crystal & system & method & remark & result \\
\hline
bare β-Si3N4(10-10) & P atom (bonded to 3 H, and to Si of the surface) of intact adsorbed PH3, coverage 0.76 per nm² & HSE06 ΔSCF on r2SCAN+rVV10 geometries & its lab check passed, but had no case like this & BE(P 2p3/2) relative to E_vac of the surface prior to adsorption (single-line experimental calibration) 139.05 eV \\
bare (0001)-oriented ruthenium surface & P atom (bonded to 3 Cl, and to Ru of the surface) of intact adsorbed PCl3, areal coverage of 0.99 per square nanometer & RPBE ΔSCF on r2SCAN+rVV10 geometries & its lab check passed, but had no case like this; at best metastable, as a reacted form is lower & P 2p3/2 core-level binding energy (CLBE, Fermi-level reference, aligned to one measured peak) 131.24 eV \\
SiO2(101) (α-cristobalite, single SiOH: 4.9 nm⁻²) & P atom (in a molecule with no bond to the surface; bonded to 3 C) of intact adsorbed PEt3, areal coverage of 0.61 per square nanometer & HSE06 ΔSCF on r2SCAN+rVV10 geometries & its lab check passed, but had no case like this & BE(P 2p3/2) relative to E_vac of the surface prior to adsorption (single-line experimental calibration) 135.63 eV \\